Calculated properties

the gas-phase dissociative ionization e⁻ + Al(vinyl)2 → Al(vinyl) + C2H3⁺ + 2 e⁻
functional: ωB97M-V//ωB97X-D3(BJ)
remark: not checked against measurements
thermochemical onset at 0 K: 10.55 eV

dissociative electron capture by gaseous CoH(CO)$_{4}$ to give Co(CO)$_{4}$ + H⁻
functional: PBE0-D3(BJ)//ωB97X-D3(BJ)
remark: not checked against measurements; the double hybrid and the other functionals disagree
thermochemical onset at 0 K: 1.85 eV

electron-impact ion-pair formation from gas-phase Co(CO)$_{2}$(NO)(OH$_{2}$) yielding Co(CO)$_{2}$(OH$_{2}$)⁺ and NO⁻
functional: r²SCAN-D4//ωB97X-D3(BJ)
remark: not checked against measurements
thermochemical onset at 0 K: 8.69 eV

the gas-phase dissociative ionization e⁻ + Si(OH)2(OEt) → Si(OH)2 + OEt⁺ (rearranged) + 2 e⁻
functional: ωB97M-V//ωB97X-D3(BJ)
remark: not checked against measurements
thermochemical onset at 0 K: 8.88 eV

negative-ion formation pathway Ru(NH$_{2}$) + e⁻ → NH$_{2}$⁻ + Ru in the gas phase
functional: CCSD(T)//ωB97X-D3(BJ)
remark: not checked against measurements; an atom's spin-orbit lowering may be too small
thermochemical onset at 0 K: 1.92 eV

GeCl$_{3}$⁺ + SiH$_{3}$O + 2e⁻ channel in electron ionization of gas-phase GeCl$_{3}$(OSiH$_{3}$)
functional: PBE0-D3(BJ)//ωB97X-D3(BJ)
remark: not checked against measurements
thermochemical onset at 0 K: 12.65 eV

the gas-phase ion-pair formation e⁻ + Hf(NH2)2 → Hf(NH2)⁺ + NH2⁻ + e⁻
functional: B2GP-PLYP-D3(BJ)//ωB97X-D3(BJ)
remark: not checked against measurements; the spin-orbit correction may lower a closed shell slightly too much
thermochemical onset at 0 K: 10.10 eV

dissociative electron attachment to gas-phase TeOBr yielding TeO⁻ + Br
functional: r²SCAN-D4//ωB97X-D3(BJ)
remark: not checked against measurements
thermochemical onset at 0 K: 0.55 eV

gas-phase dissociative electron attachment e⁻ + Ni(dmamp)2 → Ni(dmamp) + dmamp⁻, dmamp: 1-dimethylamino-2-methyl-2-propoxo
functional: PBE0-D3(BJ)//ωB97X-D3(BJ)
remark: not checked against measurements
thermochemical onset at 0 K: 2.52 eV

gas-phase dissociative electron attachment e⁻ + AlH2Me → AlHMe + H⁻
functional: CCSD(T)//ωB97X-D3(BJ)
remark: not checked against measurements
thermochemical onset at 0 K: 2.90 eV

the gas-phase dissociative electron attachment e⁻ + NbO2(OH) → NbO(OH) + O⁻
functional: ωB97M-V//ωB97X-D3(BJ)
remark: not checked against measurements
thermochemical onset at 0 K: 5.22 eV

dissociative electron capture by gaseous MgClI to give MgI + Cl⁻
functional: B2GP-PLYP-D3(BJ)//ωB97X-D3(BJ)
remark: not checked against measurements
thermochemical onset at 0 K: 1.10 eV